an N vacancy near the interface of Si3N4 on Si(111) (5.1 Å into the amorphous Si3N4 from interface 2, at a site bonded to 3 Si) was studied in TASK (remark: one site in one model; not converged with the cell's size; the same calculation in HSE06 missed its lab check), where its trap energy E$_{T}$ − E$_{V}$ for the +1/-1 transition, referenced to the Si valence band equals 0.94 eV. Within HSE06 hybrid DFT, a silicon vacancy near the interface between SiO$_{2}$ and Si(001) in model 3 (3.3 Å into the Si from interface 2, at a site bonded to 4 Si) (remark: one site in one model; a metastable level; the defect moves or rebonds away from this site; a nearby site is lower; a lower state of another sort isn't counted; includes a wider rearrangement of the stack; this method missed its lab check) is found to have a trap energy E$_{T}$ − E$_{V}$ for the +1/0 transition, referenced to the Si valence band of 0.97 eV, an E$_{C}$ − E$_{t}$ (+1/0, Si) of 0.16 eV, an E(+1/0) − E$_{V}$, with E$_{V}$ of amorphous SiO$_{2}$ of 5.12 eV and a trap depth below the conduction band of amorphous SiO$_{2}$, +1/0 transition of 2.35 eV. Within r2SCAN meta-GGA, a near-interface dangling-bond defect on a Si atom bonded to two other Si atoms and one O, in Al-doped HfO$_{2}$/SiO$_{2}$ on (001) silicon (0.5 Å into the Si from interface 4, the lower (001) face of Si against SiO2) (remark: one site in one model; one charge is only metastable; the same calculation in HSE06 failed its lab check) is found to have a trap energy E$_{T}$ − E$_{V}$ for the 0/-1 transition, referenced to the Si valence band of 0.83 eV. near-interface regular Si-Si bond in Si$_{4}$O$_{5}$N$_{2}$ on Si(001) (1.0 Å into the Si from interface 1) was studied in r2SCAN meta-GGA (remark: one site in one model; one charge is only metastable; the same calculation in HSE06 missed its lab check), where its trap energy E$_{T}$ − E$_{V}$ for the +2/0 transition, referenced to the Si valence band equals -0.81 eV.